With PBEsol, we obtain for Bi-IV (ε = +4.5% along [001], all other strain components zero) an average nearest-neighbour interatomic distance of 3.322 Å, a shortest Bi nearest-neighbour distance of 3.267 Å and a longest Bi–X distance (X = first-shell neighbor) of 3.741 Å.
With SCAN, we obtain for Fe7TlN2 [P4/mmm] a net magnetization of 1.92 μB/atom.
Calculations on orthorhombic CePtNi3Pd [#74] with PBEsol yield a spin polarisation in the vicinity of the Fermi level of -11.03 % and a maximum site-projected spin moment of 0.145 μB.
Calculations on triclinic C8H12N4 [#2] (under uniaxial strain of +2.4% in the [001] direction) with r²SCAN+D3(BJ) (remark: doubtful) yield a hole eff. mass (directional harmonic avg.) of 7.978 mₑ.
With r2SCAN, we obtain for trigonal CoNi3SiGe [#156] (3 GPa) a near-Fermi-level density of states (DOS, window half-width ≈ 0.2 eV) of 0.552 states/eV per atom.
Calculations on cubic BaS [#221] (1.5 GPa) with HSE06 yield an effective mass of electrons of 0.37 mₑ.
Calculations on hexagonal BI3 [#176] (8 GPa) with TASK yield an effective mass of electrons of 0.80 mₑ.
Calculations on tetragonal Rh3Ag2In [#123] with r2SCAN yield a net magnetization of 0.30 μB/atom.